{"formula": "amorphous gallium-zinc oxide (5:1 Ga:Zn)", "case": "O atom (neighbours Ga at 1.86 Å (which has 3 O), Ga at 1.87 Å (4 O), Ga at 2.18 Å (4 O); 2.77 Å from the defect) at an O vacancy with one H 2.4 Å away (charge -1; as H on metal; the missing O was bonded to 2 Ga and 1 Zn; the metals nearest to the vacant site are Ga at 1.5 Å, Zn at 1.7 Å, Ga at 2.1 Å, Ga at 2.6 Å and Ga at 2.9 Å)", "xc": "r2SCAN ΔSCF", "remark": "not checked against measurements; a learned potential made the glass; metals trap two of the electrons; without the cell's charged background, about 0.2 eV higher per unit of positive charge", "O 1s XPS binding energy shift vs. the mean over O atoms in the defect-free film [eV]": -0.53}
{"formula": "amorphous indium-gallium oxide (2:1 In:Ga)", "case": "O atom (bonded to 4 In at 2.11 to 2.53 Å), defect-free, quenched sample 4", "xc": "r2SCAN meta-GGA", "remark": "such values missed their lab check; a learned potential made the glass", "¹⁷O quadrupolar coupling constant C_Q [MHz]": 2.72, "electric field gradient asymmetry parameter": 0.82}
{"formula": "bare AlN(10-10)", "case": "ordered monolayer of the thiol C4H10S (R-SH → RS* + H*, R = butyl, H* on a surface anion), 2.59 molecules per nm², 2 per cell", "xc": "BEEF-vdW on rev-vdW-DF2 geometries", "remark": "not checked against measurements", "grafting energy per molecule from the vapour onto the ungrafted surface (favourable when negative) [eV]": -3.01}
{"formula": "surface reaction BF(ads) → B(ads) + F(ads) on Ir(100)", "xc": "optB88-vdW//rev-vdW-DF2", "remark": "the same calculation in rev-vdW-DF2 missed its lab check", "activation barrier relative to the adsorbed reactant [eV]": 1.96}
{"formula": "F/Si0.5Ge0.5(100)-(2×1) at a coverage of one F on each dimer atom", "case": "etch step F2(g) → F (on a further Si) + F (on the site's own Si), with the surface's Ge-Si and Si-Ge parted (the first reaction of F2 near the Si-Si back bond of (*Ge)(*Si)SiF2; once the site has reacted with 1 F2), at a site with one Si that starts bonded to F at 1.59, F at 1.59, Si at 2.34 and Ge at 2.38 Å, 1.22 nm² cell", "xc": "RPBE//r2SCAN+rVV10", "remark": "r2SCAN+rVV10 missed its lab check on barriers; another bond may react more easily; one random arrangement of the alloy; the saddle may be that of another motion", "reaction barrier measured from the adsorbed initial state [eV]": 0.03, "E(TS) − E(separated reactants) [eV]": 0.22, "ΔE‡_rev [eV]": 6.31, "effective activation energy Ea,eff (greatest rise from any state to any later state) [eV]": 0.22}
{"formula": "wurtzite-structure CdSe (P6₃mc) with an In concentration of 1.1×10²¹ cm⁻³, i.e. 6.25% of the Cd replaced", "case": "periodic array of neutral dopants, at the undoped r2SCAN+rVV10 lattice, no spin-orbit coupling", "xc": "LAK on r2SCAN geometries", "remark": "not checked against measurements", "doping-induced valence band edge shift (aligned at the host cores) [eV]": -0.046, "Bloch character retained by the valence band edge [%]": 93, "projection of the VBM state onto In [%]": 0.2, "conduction-band shift ΔEc relative to the undoped crystal, aligned at the host cores [eV]": -0.206, "retained spectral weight at the conduction band minimum (CBM) [%]": 91, "CBM weight on In [%]": 14}
{"formula": "rutile tin dioxide", "sg": "P4_2/mnm, #136", "case": "point defect N_{O}, net spin 0 μB at charge +5 and 1 μB at charge +4", "xc": "DD-r2SCAN", "remark": "it has rearranged away from the named sites; the same atoms are lower as another defect; an unsure charge correction; such values missed their lab check", "luminescence band width at 0 K for capture of an electron by the defect with charge +5 [eV]": 0.58}
{"formula": "polar orthorhombic (Pca21) Hf0.5Zr0.5O2 with Mg on 6.25% of the cation sites and Ta on 12.5% of the cation sites", "case": "stress-free, one quasi-random Hf13Zr13Ta4Mg2O64 cell, single domain, axis 1 the long one and 3 along the polarization as counted from fluorite", "xc": "DFT-LDA", "remark": "not checked against measurements", "elastic tensor component C44 [GPa]": 86, "elastic tensor component C55 [GPa]": 90, "elastic tensor component C66 [GPa]": 128}
{"formula": "an Al dangling bond (backed by three N) with Si in place of the Al near the interface of Si3N4 on the polar faces of Al0.25Ga0.75N", "case": "0.7 Å into the Al0.25Ga0.75N from interface 1, the metal face, (0001), of Al0.25Ga0.75N against Si3N4", "xc": "TASK", "remark": "one site in one model; shallow levels aren't counted; the defect moves or rebonds away from this site", "thermodynamically stable charge state for EF at the Al0.25Ga0.75N valence band maximum [e]": 2, "q (EF at Al0.25Ga0.75N CBM) [e]": 0.00}
{"formula": "α-Al2O3", "sg": "R-3c", "case": "Rh on Al's site, charge -2, spin 1, about C3 symmetry, nucleus: O with 3 Al at 1.76 to 1.88 Å and 1 Rh at 2.13 Å, 2.13 Å from the atom with the most spin, mean of 3 alike", "xc": "DD-PBE0 on HSE06 geometries", "a_iso(¹⁷O) [MHz]": -23.6, "anisotropic ¹⁷O hyperfine coupling constant b (A∥ = a + 2b) [MHz]": -4.68, "¹⁷O NQCC [MHz]": 2.07, "local spin population from Voronoi analysis [electrons]": 0.051}
{"formula": "niobium nitride", "sg": "P-6m2, #187", "case": "germanium impurity atoms dissolved, rich limits set by the pure elements or spontaneous vacancies, ignoring other compounds", "xc": "PBEsol on r2SCAN geometries", "remark": "the same calculation in r2SCAN missed its lab check", "activation energy for Nb-vacancy-mediated diffusion at equilibrium under Nb-rich conditions, referenced to the most stable site [eV]": 6.61, "N-rich equilibrium activation enthalpy of diffusion via V_Nb, with its most stable site as the zero of energy [eV]": 3.32}
{"formula": "reaction Ru(dmpd)2* + O* → Ru(CH3C(CH)CHC(CH2)CH3)(dmpd)* + OH* on Ru(0001) precovered with 5.0 O per nm²", "case": "1.59 nm² cell, dmpd: 2,4-dimethylpentadienyl", "xc": "rev-vdW-DF2", "dTS(C-H), breaking bond [angstrom]": 1.35, "transition-state H–O distance for the bond being formed [angstrom]": 1.29, "absolute value of the transition-state imaginary frequency, frozen slab [cm⁻¹]": 1397, "net QTAIM charge on the adsorbate in the transition state [e]": -0.50, "E_ZPE(TS) − E_ZPE(IS) [eV]": -0.12}
{"formula": "cubic zinc sulfide", "case": "point defect V_{S}, net spin 1 μB at charge +1 and 0 μB at charge 0", "xc": "HSE06 hybrid DFT", "remark": "one charge is never the lowest (negative U); such values missed their lab check", "structural relaxation energy of the q = +1 state from the atomic positions of the q = 0 state [eV]": 1.25, "structural relaxation energy of the q = 0 state from the atomic positions of the q = +1 state [eV]": 1.27}
{"formula": "4H-silicon carbide", "case": "Mg_{Si}–Sc_{Si} pair, 4H polytype, charge -1, Cs symmetry, local vibrational mode: the highest of 3, mostly of atoms other than the defect's Mg, in a phonon gap", "xc": "r2SCAN meta-GGA", "remark": "its lab check passed, but had no case like this; the ground state's spin is unsure", "Δω_harm (²⁴Mg → ²⁶Mg at the defect Mg) [cm⁻¹]": -1.1}
{"formula": "orthorhombic Pmc2₁ MgZnO2 with W at 2.6×10²¹ cm⁻³ on 12.5% of Mg sites", "case": "ordered alloy, periodic array of neutral dopants, at the undoped r2SCAN lattice, no spin-orbit coupling", "xc": "r2SCAN meta-GGA", "remark": "not checked against measurements; the host is distorted throughout the cell", "theoretical band center of the lowest spin-majority impurity band in the band gap, measured from the valence band maximum [eV]": 1.81, "theoretical bottom of the lowest in-gap impurity band (majority spin) above the VBM [eV]": 1.39, "theoretical upper edge of the lowest majority-spin in-gap impurity band above the VBM [eV]": 1.97, "electron occupancy of the lowest spin-up (majority) impurity band in the gap [%]": 100, "share on W of the lowest majority-spin impurity band in the gap [%]": 23, "share of the lowest majority-spin impurity band in the gap residing on W's neighboring atoms [%]": 18}
{"formula": "(10-10) slab in vacuum with 6 cation layers cleaved from bulk wurtzite ZnO (space group P6_3mc)", "case": "2×1 cell, bare, doped with 1 Ca for Zn per 34 Å² cell, dopants in the second cation layer", "xc": "r2SCAN+rVV10", "remark": "not checked against measurements", "mean bond-vector displacement upon doping in cation plane 1 from the face nearest the dopants [angstrom]": 0.08, "mean bond-vector displacement upon doping in cation plane 2 from the face nearest the dopants [angstrom]": 0.17, "mean bond-vector displacement upon doping in cation plane 3 from the face nearest the dopants [angstrom]": 0.08, "mean bond-vector displacement upon doping in cation plane 4 from the face nearest the dopants [angstrom]": 0.03, "mean bond-vector displacement upon doping in cation plane 5 from the face nearest the dopants [angstrom]": 0.02, "mean bond-vector displacement upon doping in cation plane 6 from the face nearest the dopants [angstrom]": 0.01}